Calculated properties

* upper-layer-shifted HfSSe/SnS2 bilayer, 7/12 of the long diagonal from AbC CbA, with HfSSe on top ordered Se-Hf-S from the bottom, AbC AcB at 1/3, sites lettered bottom first, anions capitalized, common strained lattice: r2SCAN+rVV10 (remark: not checked against measurements) stacking energy with respect to AbC AcB 2.02 meV per unit cell, interlayer distance between facing atomic planes 3.176 Å, dipole potential step (upper vacuum relative to lower vacuum) 18.1 mV
* monolayer PtSSe on monolayer PtS2, S-Pt-Se from the bottom, in AbC CbA stacking, stacking listed bottom to top, anions in uppercase, layers strained to a common in-plane lattice constant: r2SCAN+rVV10 (remark: not checked against measurements) stacking energy with respect to AbC AcB 106.48 meV per unit cell, interlayer distance between facing atomic planes 3.730 Å, dipole potential step (upper vacuum relative to lower vacuum) 719.9 mV
* SnSSe (S-Sn-Se from the top) on ZrS2 halfway between AbC AcB and AbC BaC stacking, stacking listed bottom to top, anions in uppercase, layers strained to a common in-plane lattice constant: optB86b-vdW (remark: not checked against measurements; sensitive to the choice of valence shells) stacking energy with respect to AbC AcB 20.56 meV per unit cell, interlayer distance between facing atomic planes 3.129 Å
* antiparallel, AbC CbA-stacked bilayer with MgBr2 over SnSe2, stacking listed bottom to top, anions in uppercase, layers strained to a common in-plane lattice constant: r2SCAN+rVV10 (remark: not checked against measurements) stacking energy with respect to AbC AcB 58.73 meV per unit cell, interlayer distance between facing atomic planes 3.901 Å, dipole potential step (upper vacuum relative to lower vacuum) 45.3 mV
* antiparallel bilayer of MgCl2 on HfS2 with its upper layer shifted 1/6 of the cell's long diagonal from AbC CbA stacking, AbC AcB at 1/3, sites lettered bottom first, anions capitalized, common strained lattice: r2SCAN+rVV10 (remark: not checked against measurements) stacking energy with respect to AbC AcB 35.23 meV per unit cell, interlayer distance between facing atomic planes 3.436 Å, dipole potential step (upper vacuum relative to lower vacuum) 81.5 mV
* upper-layer-shifted SnSSe/ZrSe2 bilayer, 5/12 of the long diagonal from AbC CbA, with SnSSe on top ordered Se-Sn-S from the bottom, AbC AcB at 1/3, sites lettered bottom first, anions capitalized, common strained lattice: r2SCAN+rVV10 (remark: not checked against measurements) stacking energy with respect to AbC AcB 10.89 meV per unit cell, interlayer distance between facing atomic planes 3.187 Å, dipole potential step (upper vacuum relative to lower vacuum) -234.6 mV
* monolayer SnSSe on monolayer PtSe2, S-Sn-Se from the bottom, in AbC CbA stacking, stacking listed bottom to top, anions in uppercase, layers strained to a common in-plane lattice constant: r2SCAN+rVV10 (remark: not checked against measurements) stacking energy with respect to AbC AcB 74.64 meV per unit cell, interlayer distance between facing atomic planes 3.770 Å, dipole potential step (upper vacuum relative to lower vacuum) 338.7 mV
* antiparallel bilayer of CdI2-type ZnBr2 on ZrSe2 with AbC BaC stacking, stacking listed bottom to top, anions in uppercase, layers strained to a common in-plane lattice constant: HSE06-D3(BJ) on r2SCAN+rVV10 geometries (remark: not checked against measurements; sensitive to the layer spacing, which this method didn't relax) stacking energy with respect to AbC AcB 12.66 meV per unit cell
* PtSSe (S-Pt-Se from the top) on SnS2 halfway between AbC AcB and AbC BaC stacking, stacking listed bottom to top, anions in uppercase, layers strained to a common in-plane lattice constant: LDA (remark: not checked against measurements) stacking energy with respect to AbC AcB 26.75 meV per unit cell, interlayer distance between facing atomic planes 2.987 Å, dipole potential step (upper vacuum relative to lower vacuum) -702.8 mV
* a bilayer of HfSSe (Se-Hf-S from the bottom) on ZrS2 with its upper layer shifted 1/6 of the cell's long diagonal from AbC CbA stacking, sites lettered from the bottom, anions in capitals, strained to a common lattice, AbC AcB is at 1/3: r2SCAN+rVV10 (remark: not checked against measurements) stacking energy with respect to AbC AcB 40.05 meV per unit cell, interlayer distance between facing atomic planes 3.420 Å, dipole potential step (upper vacuum relative to lower vacuum) 103.1 mV
* antiparallel bilayer of MgBr2 on HfSe2 with its upper layer shifted 1/6 of the cell's long diagonal from AbC CbA stacking, AbC AcB at 1/3, sites lettered bottom first, anions capitalized, common strained lattice: r2SCAN+rVV10 (remark: not checked against measurements) stacking energy with respect to AbC AcB 38.43 meV per unit cell, interlayer distance between facing atomic planes 3.598 Å, dipole potential step (upper vacuum relative to lower vacuum) 93.6 mV
* ZrSSe (S/Zr/Se, bottom to top) atop monolayer ZrS2, AbC BaC stacking, stacking listed bottom to top, anions in uppercase, layers strained to a common in-plane lattice constant: RPA@PBEsol on r2SCAN+rVV10 geometries (remark: not checked against measurements; sensitive to the layer spacing, which this method didn't relax) stacking energy with respect to AbC AcB 1.26 meV per unit cell
* monolayer ZrSSe on monolayer HfSe2, S-Zr-Se from the bottom, in AbC CbA stacking, stacking listed bottom to top, anions in uppercase, layers strained to a common in-plane lattice constant: rev-vdW-DF2 (remark: not checked against measurements; sensitive to the choice of valence shells) stacking energy with respect to AbC AcB 60.59 meV per unit cell, interlayer distance between facing atomic planes 3.530 Å
* bilayer of BiTeI (I-Bi-Te from the bottom) on BiTeI (Te-Bi-I from the bottom) in AbC CbA stacking, stacking written from the bottom layer up, anion sites capitalized: r2SCAN+rVV10 (remark: not checked against measurements) stacking energy with respect to AbC AcB 76.18 meV per unit cell, interlayer distance between facing atomic planes 4.069 Å
* antiparallel bilayer of CdI2-type ZnCl2 on PtS2 in AbC CbA stacking, stacking listed bottom to top, anions in uppercase, layers strained to a common in-plane lattice constant: LDA (remark: not checked against measurements) stacking energy with respect to AbC AcB 46.31 meV per unit cell, interlayer distance between facing atomic planes 3.595 Å, dipole potential step (upper vacuum relative to lower vacuum) 78.4 mV